DFT results

We ran r2SCAN+SOC on neutral interstitial arsenic (Asᵢ) in Pb₂AsI (R3m, rhombohedral) (supercell size: 28 atoms) and found that its density of states within about 0.4 eV of the Fermi level is 0.179 states/eV per atom.
We ran DFT (LDA) on Fe6BSiGe (P-6) and found that its density of states within about 0.4 eV of the Fermi level is 0.735 states/eV per atom, its spin polarisation near the Fermi level is -42.44 % and its largest spin moment on one atom is 2.197 μB.
We ran DFT-PBEsol on substitutional chlorine on the boron site (Cl(B)) (9-fold site) in Ba₂Pd₅B₄ (C2/m, monoclinic) (1/12 substitution) and found that its density of states within about 0.4 eV of the Fermi level is 0.288 states/eV per atom.
We ran DFT-r2SCAN on neutral antisite platinum on the tungsten sublattice (Pt(W)) in W₂RuPt (I4/mmm, tetragonal) (supercell size: 32 atoms) and found that its density of states within about 0.4 eV of the Fermi level is 0.488 states/eV per atom.
When MoB (P21/m) is calculated with LAK, the density of states within about 0.4 eV of the Fermi level is 0.402 states/eV per atom.
We ran DFT-r2SCAN on a neutral Mo-on-V antisite (next to 4 Mo and 4 V) in V5Mo4 (I4/mmm) (27-atom cell) and found that its density of states within about 0.4 eV of the Fermi level is 0.856 states/eV per atom.
We ran DFT-PBEsol on substitutional zinc on the germanium site (Zn(Ge)) (4-fold site) in Sc₂Ni₄GaGe₃ (P4̄m2, tetragonal) (1/12 substitution) and found that its density of states within about 0.4 eV of the Fermi level is 0.652 states/eV per atom.
When Ti₃Ta₂Ge₃ (P6₃/mcm, hexagonal) is calculated with LAK, the density of states within about 0.4 eV of the Fermi level is 0.644 states/eV per atom.